First-principles data

Formula; Symmetry; Case; Method; Remark; Emission width at 0 K (hole capture at charge 0) [eV]
monoclinic HfO2; P21/c; Sn on Hf's site next to a vacancy of O, on the O site with 3 Hf neighbours at a mean 2.08 Å, net spin 1 μB at charge +1 and 0 μB at charge 0; r2SCAN; "one charge is never the lowest (negative U); the host also self-traps holes; such values missed their lab check"; 0.47